DFT results

We ran LAK on r2SCAN geometries on an O atom (bonded to 3 In; 2.82 Å from the defect) at an O vacancy holding one H (charge -1; as H on metal; the missing O was bonded to 2 In, 1 Ga and 1 Zn; nearest metals In at 2.1 Å, Zn at 2.1 Å, Ga at 2.3 Å, In at 2.9 Å and Ga at 3.4 Å) in amorphous In-Ga-Zn oxide (In:Ga:Zn = 2:3:1) (remark: such values missed their lab check; a learned potential made the glass; it may ionize in a larger cell; metals trap two of the electrons, and in HSE06 such forms are almost never as stable as charge +1) and found that its quadrupole coupling C_Q of ¹⁷O is 5.17 MHz. When an O atom (bonded to 2 Ga and 1 Zn; 3.18 Å from the defect) at an O vacancy (charge +2; the missing O was bonded to 2 Ga and 1 Zn; nearest metals Ga at 2.3 Å, Zn at 2.3 Å, Ga at 2.4 Å, Ga at 3.1 Å and Ga at 3.4 Å) in amorphous Ga-Zn oxide (Ga:Zn = 2:1) is calculated with r2SCAN (remark: such values missed their lab check; a learned potential made the glass), the quadrupole coupling C_Q of ¹⁷O is 5.26 MHz and the field-gradient asymmetry η is 0.11. We ran LAK on r2SCAN geometries on an O atom (bonded to 3 Ga; 3.55 Å from the defect) at interstitial H (charge -1; as a hydroxyl; nearest metals Ga at 2.5 Å, Ga at 2.5 Å, Ga at 2.7 Å, Ga at 3.2 Å and Ga at 3.2 Å) in Ga2O3 in the amorphous phase (remark: such values missed their lab check; a learned potential made the glass; metals trap two of the electrons) and found that its quadrupole coupling C_Q of ¹⁷O is 5.10 MHz. We ran r2SCAN on an O atom (bonded to 4 In; 2.76 Å from the defect) at an O vacancy with one H 6.8 Å away (charge +1; as H on metal; the missing O was bonded to 2 In, 1 Ga and 1 Zn; the metals nearest to the vacant site are Zn at 1.9 Å, In at 1.9 Å, Ga at 2.3 Å, In at 2.5 Å and In at 3.4 Å) in amorphous 3:2:1 indium-gallium-zinc oxide (remark: such values missed their lab check; a learned potential made the glass; includes a lasting rearrangement of the glass) and found that its quadrupole coupling C_Q of ¹⁷O is 2.32 MHz and its field-gradient asymmetry η is 0.80. We ran LAK on r2SCAN geometries on an O atom (bonded to 4 Zn; 2.49 Å from the defect) at an O vacancy with one H 2.1 Å away (charge -1; as H on metal; the missing O was bonded to 1 Ga and 2 Zn; the metals nearest to the vacant site are Ga at 1.5 Å, Zn at 1.6 Å, Zn at 1.9 Å, Ga at 3.3 Å and Zn at 3.4 Å) in amorphous 1:1:4 indium-gallium-zinc oxide (remark: such values missed their lab check; a learned potential made the glass; it may ionize in a larger cell; metals trap two of the electrons, and in HSE06 such forms are almost never as stable as charge +1; the sign means little, as η is near 1) and found that its quadrupole coupling C_Q of ¹⁷O is -2.04 MHz. When an O atom (bonded to 2 In and 3 Zn at 1.97 to 2.53 Å) in a-InZnO (In:Zn = 1:2) (no defects, quench #7) is calculated with HSE06 on r2SCAN geometries (remark: such values missed their lab check; a learned potential made the glass), the quadrupole coupling C_Q of ¹⁷O is -2.53 MHz. When an O atom (bonded to 2 Ga and 2 Zn; 2.51 Å from the defect) at interstitial H (charge +1; as a hydroxyl; nearest metals Ga at 2.3 Å, Ga at 2.4 Å, Ga at 2.6 Å, Zn at 2.6 Å and Ga at 3.1 Å) in a-GaZnO (Ga:Zn = 5:1) is calculated with r2SCAN (remark: such values missed their lab check; a learned potential made the glass), the quadrupole coupling C_Q of ¹⁷O is -3.36 MHz and the field-gradient asymmetry η is 0.67. We ran HSE06 on r2SCAN geometries on an O atom (bonded to 3 In at 2.07 to 2.22 Å) in a-InZnO (In:Zn = 5:1) (no defects, quench #4) (remark: such values missed their lab check; a learned potential made the glass) and found that its quadrupole coupling C_Q of ¹⁷O is 5.80 MHz. When an O atom (bonded to 3 In and 1 Zn; 2.56 Å from the defect) at an O vacancy with one H 2.5 Å away (charge -1; as H on metal; the missing O was bonded to 2 In, 1 Ga and 1 Zn; the metals nearest to the vacant site are In at 1.8 Å, In at 1.9 Å, In at 2.7 Å, In at 3.3 Å and Ga at 3.6 Å) in amorphous 5:1:3 indium-gallium-zinc oxide is calculated with LAK on r2SCAN geometries (remark: such values missed their lab check; a learned potential made the glass; it may ionize in a larger cell; metals trap two of the electrons, and in HSE06 such forms are almost never as stable as charge +1), the quadrupole coupling C_Q of ¹⁷O is -1.46 MHz. When an O atom (bonded to 1 Ga and 2 Zn; 3.68 Å from the defect) at an O vacancy (charge 0; the missing O was bonded to 3 Ga; nearest metals Ga at 1.6 Å, Ga at 1.7 Å, Ga at 2.4 Å, Zn at 3.0 Å and Zn at 3.4 Å) in a-GaZnO (Ga:Zn = 1:1) is calculated with HSE06 on r2SCAN geometries (remark: such values missed their lab check; a learned potential made the glass), the quadrupole coupling C_Q of ¹⁷O is -4.52 MHz. When an O atom (bonded to 1 In and 2 Zn; 3.08 Å from the defect) at an O vacancy holding one H (charge +1; as H on metal; the missing O was bonded to 1 In and 3 Zn; nearest metals In at 1.8 Å, Zn at 2.1 Å, Zn at 2.3 Å, Zn at 3.1 Å and Zn at 3.3 Å) in amorphous In-Zn oxide (In:Zn = 1:1) is calculated with r2SCAN (remark: such values missed their lab check; a learned potential made the glass; includes a lasting rearrangement of the glass), the quadrupole coupling C_Q of ¹⁷O is 2.75 MHz and the field-gradient asymmetry η is 0.47. We ran r2SCAN on an O atom (bonded to 1 Ga and 2 Zn; 3.13 Å from the defect) at interstitial H (charge -1; as H on metal; nearest metals Zn at 1.7 Å, Ga at 1.7 Å, Ga at 2.7 Å, Zn at 2.8 Å and Zn at 3.1 Å) in a-GaZnO (Ga:Zn = 1:2) (remark: such values missed their lab check; a learned potential made the glass; usually not the lowest form at this charge) and found that its quadrupole coupling C_Q of ¹⁷O is 5.42 MHz and its field-gradient asymmetry η is 0.26. We ran r2SCAN on an O atom (bonded to 2 In and 1 Ga; 3.83 Å from the defect) at an O vacancy holding one H (charge -1; as H on metal; the missing O was bonded to 2 In and 1 Ga; nearest metals In at 1.9 Å, In at 1.9 Å, Ga at 1.9 Å, In at 3.3 Å and Ga at 3.5 Å) in amorphous In-Ga oxide (In:Ga = 1:2) (remark: such values missed their lab check; a learned potential made the glass; metals trap two of the electrons, and in HSE06 such forms are almost never as stable as charge +1) and found that its quadrupole coupling C_Q of ¹⁷O is 3.64 MHz and its field-gradient asymmetry η is 0.18. We ran HSE06 on r2SCAN geometries on an O atom (bonded to 1 Ga and 2 Zn; 3.96 Å from the defect) at interstitial H (charge -1; as a hydroxyl; nearest metals In at 2.5 Å, Zn at 2.7 Å, Zn at 2.7 Å, In at 3.6 Å and Ga at 3.6 Å) in low-density amorphous structure of InGaZnO4 at 4.75 grams per cubic centimetre (remark: such values missed their lab check; a learned potential made the glass; metals trap two of the electrons, and in HSE06 such forms are almost never as stable as charge +1) and found that its quadrupole coupling C_Q of ¹⁷O is 4.57 MHz. We ran HSE06 on r2SCAN geometries on an O atom (bonded to 1 In and 2 Ga at 1.85 to 2.07 Å) in amorphous 1:2:1 indium-gallium-zinc oxide (no defects, quench #6) (remark: such values missed their lab check; a learned potential made the glass) and found that its quadrupole coupling C_Q of ¹⁷O is 6.18 MHz. We ran LAK on r2SCAN geometries on an O atom (bonded to 3 In and 1 Ga; 2.57 Å from the defect) at an O vacancy holding one H (charge -1; as H on metal; the missing O was bonded to 2 In and 1 Ga; nearest metals In at 1.6 Å, Ga at 1.8 Å, In at 2.2 Å, In at 3.5 Å and In at 3.5 Å) in a-InGaO (In:Ga = 2:1) (remark: such values missed their lab check; a learned potential made the glass; it may ionize in a larger cell; metals trap two of the electrons, and in HSE06 such forms are almost never as stable as charge +1) and found that its quadrupole coupling C_Q of ¹⁷O is -2.65 MHz. When an O atom (bonded to 3 In and 1 Zn at 2.10 to 2.20 Å) in a-InZnO (In:Zn = 1:3) (no defects, quench #6) is calculated with r2SCAN (remark: such values missed their lab check; a learned potential made the glass), the quadrupole coupling C_Q of ¹⁷O is 2.34 MHz and the field-gradient asymmetry η is 0.43. When an O atom (bonded to 3 In at 2.03 to 2.13 Å) in amorphous 3:1:1 indium-gallium-zinc oxide (no defects, quench #8) is calculated with HSE06 on r2SCAN geometries (remark: such values missed their lab check; a learned potential made the glass), the quadrupole coupling C_Q of ¹⁷O is 6.13 MHz. We ran r2SCAN on an O atom (bonded to 3 In and 1 Zn; 2.73 Å from the defect) at an O vacancy holding one H (charge -1; as H on metal; the missing O was bonded to 3 In; nearest metals In at 1.9 Å, In at 2.0 Å, In at 2.7 Å, Zn at 3.0 Å and Zn at 3.1 Å) in a-InZnO (In:Zn = 2:1) (remark: such values missed their lab check; a learned potential made the glass; it may ionize in a larger cell; metals trap two of the electrons, and in HSE06 such forms are almost never as stable as charge +1) and found that its quadrupole coupling C_Q of ¹⁷O is 4.40 MHz and its field-gradient asymmetry η is 0.30. When an O atom (bonded to 1 In, 1 Ga and 1 Zn at 1.80 to 2.20 Å) in amorphous 1:3:6 indium-gallium-zinc oxide (no defects, quench #8) is calculated with HSE06 on r2SCAN geometries (remark: such values missed their lab check; a learned potential made the glass), the quadrupole coupling C_Q of ¹⁷O is 3.40 MHz. When an O atom (of a hydroxyl; neighbours In at 2.16 Å (which has 6 O), In at 2.19 Å (5 O), In at 2.63 Å (6 O); H at 0.978 Å; 0.98 Å from the defect) at two interstitial H from a split H2 (charge 0; as one H on metal and a hydroxyl; the metals nearest to either H are In at 1.9 Å, In at 2.1 Å, In at 2.6 Å, In at 2.6 Å and In at 3.1 Å) in In2O3 in the amorphous phase is calculated with r2SCAN (remark: such values missed their lab check; a learned potential made the glass; includes a lasting rearrangement of the glass; the sign means little, as η is near 1), the quadrupole coupling C_Q of ¹⁷O is -5.24 MHz and the field-gradient asymmetry η is 0.94. We ran LAK on r2SCAN geometries on an O atom (of a hydroxyl; neighbours Ga at 2.05 Å (which has 5 O), In at 2.20 Å (6 O), In at 2.47 Å (5 O); H at 1.000 Å; 1.0 Å from the defect) at interstitial H (charge +1; as a hydroxyl; nearest metals Ga at 2.4 Å, In at 2.6 Å, In at 2.7 Å, In at 2.9 Å and In at 3.1 Å) in a-InGaO (In:Ga = 3:1) (remark: such values missed their lab check; a learned potential made the glass) and found that its quadrupole coupling C_Q of ¹⁷O is -4.77 MHz and its field-gradient asymmetry η is 0.65. We ran LAK on r2SCAN geometries on an O atom (bonded to 1 Ga and 3 Zn; 3.96 Å from the defect) at an O vacancy (charge +2; the missing O was bonded to 4 Zn; nearest metals Zn at 2.1 Å, Zn at 2.6 Å, Zn at 2.7 Å, Zn at 2.8 Å and Zn at 3.4 Å) in a-GaZnO (Ga:Zn = 1:5) (remark: such values missed their lab check; a learned potential made the glass) and found that its quadrupole coupling C_Q of ¹⁷O is 2.41 MHz. When an O atom (bonded to 1 In, 2 Ga and 1 Zn; 2.90 Å from the defect) at an O vacancy holding one H (charge +1; as H on metal; the missing O was bonded to 1 In, 1 Ga and 1 Zn; nearest metals Ga at 1.9 Å, In at 2.2 Å, Zn at 2.2 Å, Ga at 3.4 Å and Ga at 3.6 Å) in amorphous 1:4:1 indium-gallium-zinc oxide is calculated with r2SCAN (remark: such values missed their lab check; a learned potential made the glass), the quadrupole coupling C_Q of ¹⁷O is 3.75 MHz and the field-gradient asymmetry η is 0.66.